Simulation summary

Calculations on LiS₈ (space group P1̄, #2) (P = 1.5 GPa) with DFT (LDA) yield a volume of 18 Å³ per atom. Calculations on RbCsAg3AuSb2 (space group Cm) with DFT-PBEsol yield a lowest zone-center optical phonon frequency (negative if imaginary) of 26.59 cm^-1.